First-principles data

## reaction Ru(Me-amd)2* + H* → Ru(Me-amd)* + HMe-amd* on Al-terminated RuAl(100), HMe-amd: N,N'-dimethylacetamidine, Me-amd: N,N'-dimethylacetamidinate
r²SCAN+rVV10//rev-vdW-DF2 results
remark: this method puts whole depositions too far uphill
reaction energy (each species adsorbed separately): 0.76 eV

## gaseous Pt(O2CH)2⁺, doublet, cation of: bis(formato)platinum
ωB97X-D3(BJ) results
Hirshfeld charge on the Pt atom: 0.81 e
Hirshfeld charge on each formato ligand: 0.10 e
Hirshfeld spin population on the Pt atom: 0.76
Hirshfeld spin population on each formato ligand: 0.12